Calculated properties

Task: estimate the RPBE result for the (108) facet of Mn₇Ni₂Al₇ [#123].
Answer: Ead of H using RPBE -0.53 eV, Ead of N using RPBE -1.06 eV and ΔE_H* − ΔE_N* (RPBE) 0.53 eV

Q: What does RPBE give for the (0001) surface of Rh2Ir5Sn6Po2 [P-3m1] (slab: large)?
A: The Ead of H using RPBE is 0.55 eV, the Ead of O using RPBE is 2.16 eV and the ΔE_H* − ΔE_O* (RPBE) is -1.61 eV.

Q: What does RPBE give for the (0001) facet of Mo₃N₃H [#150]?
A: The Ead of H using RPBE is -0.27 eV.

Q: What does RPBE give for the (010) facet of PdPtCdPb [#63] (slab: large)?
A: The Ead of H using RPBE is -0.23 eV, the Ead of S using RPBE is -0.45 eV and the ΔE_H* − ΔE_S* (RPBE) is 0.22 eV.

Q: What does RPBE give for the (100) facet of CoPd₅Te₄ [#5] (remark: relaxed again to a volume 9% larger than its try's)?
A: The Ead of H using RPBE is 0.11 eV.

Task: estimate the RPBE result for the (0001) surface of Ba8Pt3P [R-3m].
Answer: Ead of H using RPBE -0.29 eV, CO adsorption energy using the revised PBE functional of Hammer, Hansen and Nørskov -0.56 eV and RPBE adsorption energy of H relative to that of CO 0.27 eV

Task: estimate the RPBE result for the (10-11) surface of Mo3S3I [R-3].
Answer: Ead of H using RPBE 0.30 eV, OH adsorption energy using the revised PBE functional of Hammer, Hansen and Nørskov 0.18 eV and RPBE adsorption energy of H relative to that of OH 0.11 eV

Task: estimate the RPBE result for the (110) facet of Nb₄SiSb₄ [#87] (slab: large) (remark: relaxed again to a volume 8% larger than its try's).
Answer: Ead of H using RPBE 0.34 eV, OH adsorption energy using the revised PBE functional of Hammer, Hansen and Nørskov -0.22 eV and RPBE adsorption energy of H relative to that of OH 0.55 eV

Q: What does RPBE give for the (111) surface of NiAu3Al8 [Pm-3m] (slab: large)?
A: The Ead of H using RPBE is -0.25 eV, the CO adsorption energy using the revised PBE functional of Hammer, Hansen and Nørskov is -0.94 eV and the RPBE adsorption energy of H relative to that of CO is 0.69 eV.

Task: estimate the RPBE result for the (0001) facet of Fe₂Al₅ [#194] (slab: large).
Answer: Ead of H using RPBE -0.51 eV, Ead of N using RPBE -0.41 eV and ΔE_H* − ΔE_N* (RPBE) -0.10 eV

Q: What does RPBE give for the (114) surface of TiCuGe [I4/mmm]?
A: The Ead of H using RPBE is -0.53 eV, the Ead of N using RPBE is -0.44 eV and the ΔE_H* − ΔE_N* (RPBE) is -0.09 eV.

Task: estimate the RPBE result for the (100) surface of Zr4C3O [Pm-3m] (slab: large).
Answer: Ead of H using RPBE 0.01 eV